DFT results

r²SCAN0 run on B1 sodium iodide finished: frequency of the highest optical mode at Γ with LO–TO splitting = 174 cm-1, wavenumber of the LO mode at the zone centre = 174 cm-1 [experiment: zone-centre LO phonon 181 cm⁻¹ (infrared reflectivity oscillator fit)]
r²SCAN0 run on kyawthuite (bismuth antimonate) (C2/c) finished: frequency of the highest optical mode at Γ with LO–TO splitting = 835 cm-1